Calculations on an O atom (bonded to 3 Ga; 2.67 Å from the defect) at an O vacancy holding two H (charge 0; as two H on metals; the missing O was bonded to 1 In and 2 Ga; nearest metals Ga at 1.6 Å, In at 2.2 Å, Ga at 2.5 Å, Zn at 2.9 Å and Ga at 3.6 Å) in amorphous InGaZnO4 of low density (5.53 g/cm³) with HSE06 on r2SCAN geometries (remark: such values missed their lab check; a learned potential made the glass) yield a ¹⁷O quadrupolar coupling constant C_Q of 5.39 MHz.
With r2SCAN meta-GGA, we obtain for an O atom (bonded to 1 In, 1 Ga and 2 Zn at 1.86 to 2.24 Å) in amorphous multicomponent oxide with In, Ga and Zn cations in a mole ratio of 5:1:6 (pristine, quenched model 3) (remark: such values missed their lab check; a learned potential made the glass) a ¹⁷O quadrupolar coupling constant C_Q of -3.99 MHz and a quadrupole asymmetry parameter η of 0.88.
Calculations on an O atom (bonded to 2 In and 1 Zn at 1.89 to 2.12 Å) in amorphous In-Ga-Zn oxide (In:Ga:Zn = 2:2:1) (defect-free, quenched sample 3) with LAK on r2SCAN geometries (remark: such values missed their lab check; a learned potential made the glass) yield a ¹⁷O quadrupolar coupling constant C_Q of 4.70 MHz.
With LAK on r2SCAN geometries, we obtain for an O atom (bonded to 1 In, 1 Ga and 2 Zn; 2.23 Å from the defect) at an O vacancy holding two H (charge 0; as two H on metals; the missing O was bonded to 1 Ga and 3 Zn; nearest metals Zn at 1.7 Å, Zn at 1.9 Å, Zn at 1.9 Å, Ga at 2.4 Å and In at 3.5 Å) in amorphous multicomponent oxide with In, Ga and Zn cations in a mole ratio of 1:2:1 (remark: such values missed their lab check; a learned potential made the glass; includes a lasting rearrangement of the glass) a ¹⁷O quadrupolar coupling constant C_Q of 3.74 MHz.
Calculations on an O atom (bonded to 3 In and 1 Zn at 1.95 to 2.47 Å) in amorphous multicomponent oxide with In, Ga and Zn cations in a mole ratio of 3:1:1 (pristine, quenched model 1) with HSE06 on r2SCAN geometries (remark: such values missed their lab check; a learned potential made the glass) yield a ¹⁷O quadrupolar coupling constant C_Q of 2.45 MHz.
With LAK on r2SCAN geometries, we obtain for an O atom (bonded to 1 In, 1 Ga and 2 Zn; 2.86 Å from the defect) at an O vacancy (charge 0; the missing O was bonded to 1 In, 1 Ga and 1 Zn; nearest metals In at 1.1 Å, Zn at 1.8 Å, Ga at 2.9 Å, Zn at 3.1 Å and Zn at 3.3 Å) in amorphous multicomponent oxide with In, Ga and Zn cations in a mole ratio of 1:1:4 (remark: such values missed their lab check; a learned potential made the glass) a ¹⁷O quadrupolar coupling constant C_Q of -2.87 MHz.
Calculations on an O atom (bonded to 4 In; 3.01 Å from the defect) at interstitial H (charge +1; as a hydroxyl; nearest metals Zn at 2.3 Å, Zn at 2.6 Å, Zn at 2.7 Å, In at 2.8 Å and In at 2.8 Å) in amorphous multicomponent oxide with In, Ga and Zn cations in a mole ratio of 4:2:3 with HSE06 on r2SCAN geometries (remark: such values missed their lab check; a learned potential made the glass) yield a ¹⁷O quadrupolar coupling constant C_Q of 1.94 MHz.
Calculations on an O atom (bonded to 2 In and 1 Zn at 1.92 to 2.09 Å) in amorphous multicomponent oxide with In, Ga and Zn cations in a mole ratio of 4:1:1 (pristine, quenched model 2) with r2SCAN meta-GGA (remark: such values missed their lab check; a learned potential made the glass) yield a ¹⁷O quadrupolar coupling constant C_Q of 4.25 MHz and a quadrupole asymmetry parameter η of 0.30.
Calculations on an O atom (bonded to 1 Ga and 2 Zn; to 2 Ga and 2 Zn without the defect; 3.97 Å from the defect) at an O vacancy (charge +2; the missing O was bonded to 1 Ga and 3 Zn; nearest metals Zn at 2.1 Å, Zn at 2.4 Å, Ga at 2.5 Å, Ga at 2.9 Å and Zn at 3.2 Å) in amorphous multicomponent oxide with In, Ga and Zn cations in a mole ratio of 1:3:6 with LAK on r2SCAN geometries (remark: such values missed their lab check; a learned potential made the glass; the structure isn't a minimum in HSE06; includes a lasting rearrangement of the glass) yield a ¹⁷O quadrupolar coupling constant C_Q of 3.89 MHz.
Calculations on an O atom (bonded to 2 Ga and 1 Zn; 2.68 Å from the defect) at interstitial H (charge +1; as a hydroxyl; nearest metals Ga at 2.4 Å, In at 2.5 Å, Zn at 2.6 Å, In at 2.6 Å and Zn at 3.0 Å) in amorphous multicomponent oxide with In, Ga and Zn cations in a mole ratio of 2:1:1 with LAK on r2SCAN geometries (remark: such values missed their lab check; a learned potential made the glass; the sign means little, as η is near 1) yield a ¹⁷O quadrupolar coupling constant C_Q of -4.46 MHz.
Calculations on an O atom (bonded to 2 In and 2 Zn at 1.98 to 2.21 Å) in amorphous In-Ga-Zn oxide (In:Ga:Zn = 2:1:3) (defect-free, quenched sample 1) with HSE06 on r2SCAN geometries (remark: such values missed their lab check; a learned potential made the glass) yield a ¹⁷O quadrupolar coupling constant C_Q of 2.16 MHz.
Calculations on an O atom (bonded to 3 Ga and 1 Zn; 3.78 Å from the defect) at interstitial H (charge +1; as a hydroxyl; nearest metals Ga at 2.4 Å, Ga at 2.6 Å, Ga at 2.6 Å, Ga at 2.8 Å and Ga at 3.4 Å) in amorphous gallium-zinc oxide (5:1 Ga:Zn) with r2SCAN meta-GGA (remark: such values missed their lab check; a learned potential made the glass; includes a lasting rearrangement of the glass) yield a ¹⁷O quadrupolar coupling constant C_Q of -1.67 MHz and a quadrupole asymmetry parameter η of 0.67.
Calculations on an O atom (bonded to 2 In and 1 Zn; 3.42 Å from the defect) at interstitial H (charge +1; as a hydroxyl; nearest metals Zn at 2.5 Å, Zn at 2.6 Å, Zn at 2.6 Å, Zn at 2.7 Å and Zn at 2.7 Å) in amorphous indium-zinc oxide (1:1 In:Zn) with r2SCAN meta-GGA (remark: such values missed their lab check; a learned potential made the glass; the structure isn't a minimum in HSE06; includes a lasting rearrangement of the glass) yield a ¹⁷O quadrupolar coupling constant C_Q of 4.37 MHz and a quadrupole asymmetry parameter η of 0.66.
With r2SCAN meta-GGA, we obtain for an O atom (bonded to 1 In, 1 Ga and 1 Zn; to 1 In and 2 Ga without the defect; 1.71 Å from the defect) at interstitial H (charge +1; as a hydroxyl; nearest metals Ga at 2.4 Å, In at 2.6 Å, In at 2.9 Å, Zn at 3.0 Å and Ga at 3.1 Å) in amorphous multicomponent oxide with In, Ga and Zn cations in a mole ratio of 2:3:1 (remark: such values missed their lab check; a learned potential made the glass; includes a lasting rearrangement of the glass) a ¹⁷O quadrupolar coupling constant C_Q of 3.32 MHz and a quadrupole asymmetry parameter η of 0.72.
With LAK on r2SCAN geometries, we obtain for an O atom (bonded to 1 In and 3 Zn; 1.67 Å from the defect) at interstitial H (charge +1; as a hydroxyl; nearest metals Zn at 2.5 Å, Zn at 2.5 Å, Zn at 2.5 Å, In at 2.6 Å and In at 2.7 Å) in amorphous In-Ga-Zn oxide (In:Ga:Zn = 2:1:2) (remark: such values missed their lab check; a learned potential made the glass; the structure isn't a minimum in HSE06) a ¹⁷O quadrupolar coupling constant C_Q of -2.13 MHz.
With HSE06 on r2SCAN geometries, we obtain for an O atom (bonded to 2 In and 1 Ga; 3.20 Å from the defect) at interstitial H (charge +1; as a hydroxyl; nearest metals Ga at 2.4 Å, Zn at 2.5 Å, Zn at 2.6 Å, Zn at 3.1 Å and Ga at 3.2 Å) in amorphous In-Ga-Zn oxide (In:Ga:Zn = 5:1:3) (remark: such values missed their lab check; a learned potential made the glass; includes a lasting rearrangement of the glass) a ¹⁷O quadrupolar coupling constant C_Q of 4.98 MHz.
Calculations on an O atom (bonded to 3 In at 2.03 to 2.08 Å) in amorphous indium-zinc oxide (5:1 In:Zn) (pristine, quenched model 1) with r2SCAN meta-GGA (remark: such values missed their lab check; a learned potential made the glass) yield a ¹⁷O quadrupolar coupling constant C_Q of 4.89 MHz and a quadrupole asymmetry parameter η of 0.19.
With r2SCAN meta-GGA, we obtain for an O atom (bonded to 3 Ga; 2.81 Å from the defect) at interstitial H (charge -1; as H on metal; nearest metals Ga at 1.5 Å, Ga at 2.9 Å, Ga at 2.9 Å, Ga at 3.0 Å and Ga at 3.0 Å) in Ga2O3 in the amorphous state (remark: such values missed their lab check; a learned potential made the glass; usually not the lowest form at this charge; includes a lasting rearrangement of the glass) a ¹⁷O quadrupolar coupling constant C_Q of 6.05 MHz and a quadrupole asymmetry parameter η of 0.15.
Calculations on an O atom (bonded to 2 Ga and 1 Zn; 2.83 Å from the defect) at an O vacancy holding one H (charge -1; as H on metal; the missing O was bonded to 2 Ga and 1 Zn; nearest metals Ga at 1.4 Å, Zn at 1.5 Å, Ga at 2.1 Å, Zn at 3.1 Å and Ga at 3.3 Å) in amorphous gallium-zinc oxide (2:1 Ga:Zn) with r2SCAN meta-GGA (remark: such values missed their lab check; a learned potential made the glass; metals trap two of the electrons, and in HSE06 such forms are almost never as stable as charge +1) yield a ¹⁷O quadrupolar coupling constant C_Q of 4.97 MHz and a quadrupole asymmetry parameter η of 0.47.
Calculations on an O atom (bonded to 4 In; 2.87 Å from the defect) at an O vacancy (charge +2; the missing O was bonded to 2 In and 1 Ga; nearest metals Ga at 1.8 Å, In at 2.5 Å, In at 2.6 Å, In at 2.9 Å and In at 3.4 Å) in amorphous indium-gallium oxide (2:1 In:Ga) with r2SCAN meta-GGA (remark: such values missed their lab check; a learned potential made the glass; includes a lasting rearrangement of the glass) yield a ¹⁷O quadrupolar coupling constant C_Q of 3.13 MHz and a quadrupole asymmetry parameter η of 0.71.
With HSE06 on r2SCAN geometries, we obtain for an O atom (bonded to 3 In and 1 Zn; 2.75 Å from the defect) at an O vacancy holding one H (charge -1; as H on metal; the missing O was bonded to 3 In and 1 Zn; nearest metals Zn at 1.8 Å, In at 1.8 Å, In at 2.2 Å, Zn at 2.9 Å and In at 3.2 Å) in amorphous In-Zn oxide (In:Zn = 2:1) (remark: such values missed their lab check; a learned potential made the glass; it may ionize in a larger cell; metals trap two of the electrons, and in HSE06 such forms are almost never as stable as charge +1) a ¹⁷O quadrupolar coupling constant C_Q of -1.92 MHz.
Calculations on an O atom (bonded to 3 Ga; 3.97 Å from the defect) at an O vacancy (charge +2; the missing O was bonded to 3 Ga; nearest metals Ga at 1.8 Å, Ga at 2.1 Å, Ga at 2.3 Å, In at 2.8 Å and Ga at 3.3 Å) in amorphous multicomponent oxide with In, Ga and Zn cations in a mole ratio of 1:4:1 with HSE06 on r2SCAN geometries (remark: such values missed their lab check; a learned potential made the glass; includes a lasting rearrangement of the glass) yield a ¹⁷O quadrupolar coupling constant C_Q of 5.48 MHz.
With HSE06 on r2SCAN geometries, we obtain for an O atom (bonded to 1 In, 1 Ga and 2 Zn; to 1 In and 3 Zn without the defect; 3.96 Å from the defect) at an O vacancy (charge +2; the missing O was bonded to 2 Ga and 1 Zn; nearest metals Ga at 1.7 Å, Zn at 1.9 Å, Ga at 1.9 Å, Zn at 3.3 Å and In at 3.3 Å) in amorphous multicomponent oxide with In, Ga and Zn cations in a mole ratio of 1:1:2 (remark: such values missed their lab check; a learned potential made the glass; the structure isn't a minimum in HSE06; includes a lasting rearrangement of the glass) a ¹⁷O quadrupolar coupling constant C_Q of 1.91 MHz.
With HSE06 on r2SCAN geometries, we obtain for an O atom (bonded to 2 Ga and 1 Zn; 3.34 Å from the defect) at an O vacancy (charge 0; the missing O was bonded to 2 Ga and 1 Zn; nearest metals Ga at 1.6 Å, Ga at 1.7 Å, Zn at 1.8 Å, Ga at 3.7 Å and Zn at 3.9 Å) in amorphous multicomponent oxide with In, Ga and Zn cations in a mole ratio of 1:3:2 (remark: such values missed their lab check; a learned potential made the glass) a ¹⁷O quadrupolar coupling constant C_Q of 5.61 MHz.